Calculated properties

r2SCAN predicts that Sn diffusion by exchange with a vacancy in MoC (P-6m2, #187) (Mo-site substitutional–vacancy pair, vacancy also on the Mo site) has a net atomic charge of Sn from Bader analysis, lowest-energy state of 0.85 e, a local magnetic moment on Sn in the most stable configuration of 0 μB, a relaxation volume in the lowest-energy state of 0.4 Å3, a nearest tin-carbon separation in the lowest-energy state of 2.32 angstrom and a nearest tin-molybdenum separation in the lowest-energy state of 2.77 angstrom.
r2SCAN gives O-site F adjacent to Sn-site In (FO–InSn) in tetragonal SnO (charge state 0) a 4-atom average of the Sn net atomic charge (Bader) at 3.8 Å from the defect center of 1.31 e, a 2-atom average of the Sn net atomic charge (Bader) at 4.6 Å from the defect center of 1.30 e, a QTAIM charge of a single Sn atom 4.7 Å away from the defect centre of 1.32 e and a QTAIM charge of a single O atom 4.8 Å away from the defect centre of -1.32 e.
r2SCAN predicts that N-site Sn (SnN) in Ti<sub>2</sub>AlN (P6<sub>3</sub>/mmc, #194) has a QTAIM atomic charge q(Sn) of -1.10 e, a local magnetic moment on Sn of 0 μB, a relaxation volume of 28.6 Å3, a closest Sn-Ti contact of 2.42 angstrom and a closest Sn-N contact of 3.04 angstrom.
r2SCAN predicts that an extra Sn atom in amorphous Ru70Ta30 (relaxed from the largest voids, mean over sites) (remark: a learned potential made the glass) has an atoms-in-molecules (AIM) charge on Sn in its relaxed site of 0.25 e, a Bader volume of Sn at its equilibrium site of 16.3 Å3, a Sn magnetic moment at the energy minimum of 0 μB and a d<sub>NN</sub> of Sn at its relaxed site of 2.56 angstrom.
r2SCAN gives an added Sn atom in TaN (P-62m, #189) (kick-out configuration on an N site) a QTAIM atomic charge q(Sn) of -0.63 e, a local magnetic moment on Sn of 0 μB, a relaxation volume of 27.3 Å3, a closest Sn-Ta contact of 2.42 angstrom and a closest Sn-N contact of 2.82 angstrom.